copper aluminum sulfide (CuAlS$_{2}$) in #160 by PBEsol => onset of strong absorption (10 per μm) 2.687 eV, reflectance at 589 nm 28.83 %, refractive index at 589 nm 3.308, extinction coefficient at 589 nm 0.180, refractive index at 193 nm 2.928, extinction coefficient at 193 nm 2.086 [experimental value: CuAlS2 (chalcopyrite, I-42d): refractive index 2.4]
RbKMg$_{2}$BiSb in #39 by M05-2X => computed smallest direct gap 3.135 eV
In$_{6}$P$_{3}$BiSb$_{2}$ in #156 by r2SCAN => volume 31 Å³ per atom
ZrRhGa in Pnma by r2SCAN+SOC => density of states within about 0.4 eV of the Fermi level 0.531 states/eV per atom, energy relative to the P-62m structure 24.96 meV/atom
InGaB$_{2}$As$_{4}$ in #8 by r2SCAN => volume 19 Å³ per atom
Co$_{2}$BiO$_{6}$ in #162 by r2SCAN+rVV10 => density of states within about 0.2 eV of the Fermi level 0.533 states/eV per atom, spin polarisation near the Fermi level -73.16 %, largest spin moment on one atom 0.444 μB
Zr$_{2}$Ru$_{3}$Ni in #166 by SevenNet-l3i5 (machine-learned potential) => lowest optical phonon at the zone centre (negative if imaginary) 32.48 cm⁻¹
BaCuBiS$_{3}$ in #11 by PBEsol (remark: doubtful) => hole mass (harmonic mean over directions) 1.429 m_e